Calculated properties

monoclinic Sc2CoSi2 in C2/m by r2SCAN meta-GGA (remark: the magnetic order is undecided) → largest atomic moment 0.65 μB, magnetisation 0.02 T, size of the spin polarisation at Fermi level 29 %, lead of parallel spins over the best other order 1 meV per magnetic atom
rhombohedral AgMnCl3 in R32 by r²SCAN+rVV10 → largest atomic moment 4.41 μB, magnetisation 0.00 T, lead of parallel spins over the best other order -29 meV per magnetic atom
trigonal LiHgMoF6 in P-31c by r²SCAN+U → largest atomic moment 1.75 μB, magnetisation 0.00 T, lead of parallel spins over the best other order -1 meV per magnetic atom
trigonal Li2VO2 in P-3m1 by r2SCAN meta-GGA → largest atomic moment 2.15 μB, magnetisation 0.00 T, lead of parallel spins over the best other order -219 meV per magnetic atom
Ti3Co3BeSi2 in P-62m by GGA-PBE → largest atomic moment 0.42 μB, magnetisation 0.14 T, size of the spin polarisation at Fermi level 23 %, lead of parallel spins over the best other order 0.1 meV per magnetic atom
monoclinic CaLaV2O6 in P21 by r²SCAN+U → largest atomic moment 1.40 μB, magnetisation 0.00 T, lead of parallel spins over the best other order -1 meV per magnetic atom
cubic Ra2NiTeO6 in Fm-3m by r2SCAN meta-GGA → largest atomic moment 1.68 μB, magnetisation 0.00 T, lead of parallel spins over the best other order -34.8 meV per magnetic atom
tetragonal ThMnBiN in P4/nmm by r²SCAN+rVV10 → largest atomic moment 4.13 μB, magnetisation 0.00 T, lead of parallel spins over the best other order -313.3 meV per magnetic atom